Simulation summary

Compound, System, Theory, Remark, Result
gaseous Cu(NEtMe), -, PBE0-D3(BJ), -, "R(Cu-N), central atom-ligand 1.815 Å; partial charge on the central Cu from IAO population analysis 0.46 e; central-atom Cu charge from Bader charge analysis 0.42 e"
decomposition of Si3H8* into SiH3SiH2SiH2* and H* over Si/Ti-terminated TiSi2(131) in the C54 phase (lattice constants ordered a < b < c), -, harmonic transition-state theory on RPBE//rev-vdW-DF2, it probably has a faster way to split, log10 k_fwd (s⁻¹) at 200 °C 13.0; log10 k_fwd (s⁻¹) at 300 °C 13.1; log10 k_fwd (s⁻¹) at 400 °C 13.1; common logarithm of the reaction probability per molecule striking the surface from the gas at 300 °C -0.7
aqueous [Co(CH4N2O)(H2O)5]²⁺, "octahedral, quartet, ligand bound by 1 carbonyl O; ligand, in any protonation state: urea", B3LYP-D4/C-PCM with no outer waters, -, highest harmonic vibrational frequency 3827 cm-1
NH3 on HfN(100) with mixed Hf/N termination, slab cell with a surface area of 1.03 nm², harmonic free energies on optB88-vdW//rev-vdW-DF2, "not checked against measurements; rough, and ignores reactions", equilibrium coverage at 200 °C and 10 Pa NH3 4.9 per nm²; equilibrium coverage at 300 °C and 10 Pa NH3 0.0 per nm²; equilibrium coverage at 400 °C and 10 Pa NH3 0.0 per nm²
"Si0.5Ge0.5(100)-(2×1), with one Cl on each dimer atom", "reaction Cl* + Si2H6 → SiH3* + SiH3Cl, 1.22 nm² cell, gas at 10 Pa", transition-state theory on optB88-vdW//r2SCAN+rVV10, "r2SCAN+rVV10 missed its lab check on sticking probabilities; a lower, reacted state exists; one random arrangement of the alloy; with estimated vibrations", log10(k/s⁻¹) from the adsorbed state at 250 °C -5.1
the gas-phase reaction Ru(hfac)2(CO)2 + H2 → RuH(hfac)(CO)2 + Hhfac, hfac: hexafluoroacetylacetonato, transition-state theory on ωB97M-V, not checked against measurements; the saddle lies below the separated products; oxidative addition wasn't searched, log10 of the rate per molecule in s⁻¹ at a co-reactant partial pressure of 100 Pa and 200 °C -4.5; log10 of the rate per molecule in s⁻¹ at a co-reactant partial pressure of 100 Pa and 300 °C -3.1; log10 of the rate per molecule in s⁻¹ at a co-reactant partial pressure of 100 Pa and 400 °C -2.1
an O vacancy with 2 N in place of 2 O beside it near the interface of amorphous SiO2 on amorphous InGaZnO4 (model 2), 0.5 Å into the amorphous InGaZnO4 from interface 2, DFT-HSE06, one site in one model; the defect moves or rebonds away from this site, total spin magnetization in charge state +2 0.00 μ_B
CH2CH2OH on CH2CHCH2-precovered Mo(110) (2.7 CH2CHCH2/nm²), slab cell with a surface area of 1.12 nm², rev-vdW-DF2, -, "total net Bader charge summed over the adsorbate atoms -0.53 e; work function change upon adsorption, ΔΦ -0.45 eV; highest harmonic vibrational frequency of the adsorbate 3581 cm-1"
"bare Si(100), with buckled dimers (p(2×2))", "Cl atom (bonded to Si of the surface) of reacted TaCl5 (split into Cl4Ta (on Si) and Cl (on Si)), coverage 0.85 per nm²", PBEsol ΔSCF on r2SCAN+rVV10 geometries, not checked against measurements; other products may be lower, Cl 2p3/2 core-level shift vs. the mean of the non-equivalent Ta-bonded Cl sites in gaseous TaCl5 -2.05 eV
gas-phase reaction Ru(acnac)3 → Ru(acnac)2 + acnac, acnac: 4-methylamino-3-penten-2-onato, PBE0-D3(BJ), -, Ru-N bond length to the leaving ligand in the reactant 2.080 Å; Ru-O bond length to the leaving ligand in the reactant 2.011 Å; total Mayer-Wiberg bond order to the leaving ligand 0.88; q_Bader(leaving ligand) in the reactant -0.54 e; ΔE_elec for dissociation into unrelaxed fragments 504 kJ mol⁻¹
unimolecular decomposition of PdOBr(g) to PdBr(g) and O(g), -, CCSD(T)//ωB97X-D3(BJ), not checked against measurements, "bond strength (BDE, 0 K) 2.52 eV"
pair of neutral La atoms in vacuum, "zero of energy at infinitely separated atoms, lowest electronic state obtained", scalar-relativistic ωB97M-V, not checked against measurements, interatomic potential at 2.4 Å -1.926 eV; interatomic potential at 2.6 Å -2.289 eV
bare Pt(111), "H2 adsorbed on a full inhibitor layer of (dimethylamino)trimethylsilane (bound by SiMe3(NMe2) → SiC5H14N* + ½ H2; 1.8 per nm²), 1.67 nm² cell, gas at 10 Pa", transition-state theory on rev-vdW-DF2//r2SCAN+rVV10, r2SCAN+rVV10 missed its lab check on layers' densities and losses, "log10 of the equilibrium fractional coverage by the intact molecule at 250 °C, ignoring reactions -8.9"
a-In–Ga–Zn–O with cation ratio In:Ga:Zn = 1:4:1, "Ga atom (bonded to 4 O; 3.03 Å from the defect) at an O vacancy holding one H (charge -1; as H on metal; the missing O was bonded to 1 In and 2 Ga; nearest metals Ga at 1.7 Å, In at 1.8 Å, Ga at 2.3 Å, Ga at 3.2 Å and Ga at 3.3 Å)", HSE06 on r2SCAN geometries, "such values missed their lab check; a learned potential made the glass; metals trap two of the electrons, and in HSE06 such forms are almost never as stable as charge +1", quadrupole interaction constant C_Q of the ⁷¹Ga nucleus 18.7 MHz
"a-InGaZnO4 surface, OH coverage 6.9 nm⁻²", "etch step *Ga + *OH + HCl(g) + H2O(g) → *Ga-Cl + H2O(g) + H2O(g) (HCl turning OH into H2O, with H2O as the proton's relay, with its Cl going to Ga), 1.16 nm² slab cell", RPBE//r2SCAN+rVV10, "not checked against measurements; no saddle was found; one patch of a glass that a learned potential made; the barrier from the intact adsorbed state is unknown; the surface is metastable, as it has a lower form", "overall activation energy with desorption included, taken as the largest climb from any state to a later one 0.00 eV"
free-standing slab model of the (011) surface of polar orthorhombic Pmn2_1 HfO2 containing 4 cation layers, "indices referred to a 3.4 × 5.1 × 3.8 Å cell, clean surfaces, faces labeled by the as-cut polarization", LDA on r2SCAN+rVV10 geometries, "not checked against measurements; the film left that phase as it relaxed, and what it became depends on the search", "surface excess energy per unit area relative to the parent crystal, averaged over both sides 1.200 J/m2; relative energy with the bulk monoclinic (P21/c) phase set to zero 507.6 meV per cation; electron potential energy in vacuum outside the positive polar surface minus that outside the negative one 0.00 eV"